Calculated properties

Compound	Symmetry	System	Functional	Remark	Result
BiSbTe3	P2/m	point defect Ir_Sb, ordered structure, atoms exchanged with the bulk elements	rev-vdW-DF2 with HSE06 band edges	an unsure finite-size correction; not checked against measurements	E_form (E_F at midgap) 0.62 eV; favoured charge state with the Fermi energy at the middle of the band gap 0.00 e
rhombohedral perovskite LaAlO3	-	point defect Pd_La, Δμ_i = 0 for all elements, relative to the elemental phases	rev-vdW-DF2 with HSE06 band edges	not checked against measurements	E_form (E_F at midgap) 9.62 eV; favoured charge state with the Fermi energy at the middle of the band gap -2 e
GaAl7N8	Cm	point defect Ir_Ga, ordered structure, atoms exchanged with the bulk elements	rev-vdW-DF2 with HSE06 band edges	not checked against measurements	E_form (E_F at midgap) 5.84 eV; favoured charge state with the Fermi energy at the middle of the band gap 0.00 e
ZnTe	-	point defect Pt_Zn, Δμ_i = 0 for all elements, relative to the elemental phases	HSE06	a hybrid suits this metal reservoir poorly; not checked against measurements	E_form (E_F at midgap) 1.74 eV; favoured charge state with the Fermi energy at the middle of the band gap -1 e; E_f(q = +1, E_F = E_VBM) 1.75 eV; E_f(q = 0, E_F = E_VBM) 1.93 eV; E_f(q = -1, E_F = E_VBM) 2.90 eV; E_f(q = -2, E_F = E_VBM) 4.65 eV
Al7BN8	Cm	Bi on Al's site, an ordered alloy, on the 4b site with 4 N neighbours at a mean 1.88 Å, with the pure elements as reservoirs	r2SCAN with HSE06 band edges	not checked against measurements	E_form (E_F at midgap) 7.20 eV; favoured charge state with the Fermi energy at the middle of the band gap 0.00 e
InAlP2	P-4m2	Gd on Al's site, with the pure elements as reservoirs	HSE06	the guest's 4f shell is frozen; not checked against measurements	E_form (E_F at midgap) -0.35 eV; favoured charge state with the Fermi energy at the middle of the band gap 0.00 e; E_f(q = 0, E_F = E_VBM) -0.35 eV
luzonite Ga3AlAs4	P-43m	Mo on Ga's site, an ordered alloy, with the pure elements as reservoirs	r2SCAN with HSE06 band edges	not checked against measurements	E_form (E_F at midgap) 2.68 eV; favoured charge state with the Fermi energy at the middle of the band gap 1 e
Al4Sb3As	P-43m	point defect Zn_i, ordered structure, atoms exchanged with the bulk elements	rev-vdW-DF2 with HSE06 band edges	a lower state may be missing; not checked against measurements	E_form (E_F at midgap) 1.26 eV; favoured charge state with the Fermi energy at the middle of the band gap 0.00 e
Ga3AlP4	P-43m	point defect C_Al, ordered structure, atoms exchanged with the bulk elements	r2SCAN with HSE06 band edges	not checked against measurements	E_form (E_F at midgap) 5.03 eV; favoured charge state with the Fermi energy at the middle of the band gap 1 e
Ga7AlAs8	F-43m	point defect Hf_Ga, ordered alloy, 24g site with 4-fold As coordination, mean distance 2.46 Å, atoms exchanged with the pure elemental phases	HSE06	a hybrid suits this metal reservoir poorly; not checked against measurements	E_form (E_F at midgap) 0.69 eV; favoured charge state with the Fermi energy at the middle of the band gap 1 e; E_f(q = +1, E_F = E_VBM) -0.06 eV; E_f(q = 0, E_F = E_VBM) 1.26 eV
rhombohedral Bi2Se3	-	point defect Ar_i, Δμ_i = 0 for all elements, relative to the elemental phases	rev-vdW-DF2 with HSE06 band edges	a lower state may be missing; not converged with the cell's size; not checked against measurements	E_form (E_F at midgap) 2.16 eV; favoured charge state with the Fermi energy at the middle of the band gap 0.00 e
MgZnSe2	P-4m2	Ge on Se's site, an ordered alloy, with the pure elements as reservoirs	r2SCAN+rVV10 with HSE06 band edges	not checked against measurements	E_form (E_F at midgap) 4.28 eV; favoured charge state with the Fermi energy at the middle of the band gap 0.00 e
zinc blende aluminum antimonide	-	substitutional bismuth impurity at the aluminum site, chemical potentials referenced to the elemental phases	r2SCAN+rVV10 with HSE06 band edges	not checked against measurements	E_form (E_F at midgap) 1.79 eV; favoured charge state with the Fermi energy at the middle of the band gap 0.00 e
Al8SbAs7	F-43m	point defect Sr_Al, ordered alloy, 16e site, 4 As neighbours at a mean 2.48 Å, pure elements as reservoirs	r2SCAN with HSE06 band edges	not converged with the cell's size; not checked against measurements	E_form (E_F at midgap) 0.76 eV; favoured charge state with the Fermi energy at the middle of the band gap -1 e
GaAl3P4	P-43m	point defect I_P, ordered structure, atoms exchanged with the bulk elements	rev-vdW-DF2 with HSE06 band edges	not converged with the cell's size; not checked against measurements	E_form (E_F at midgap) 2.02 eV; favoured charge state with the Fermi energy at the middle of the band gap 2 e
WO3	P21/c	point defect Ar_i, Δμ_i = 0 for all elements, relative to the elemental phases	r2SCAN with HSE06 band edges	a lower state may be missing; not checked against measurements	E_form (E_F at midgap) 2.50 eV; favoured charge state with the Fermi energy at the middle of the band gap 0.00 e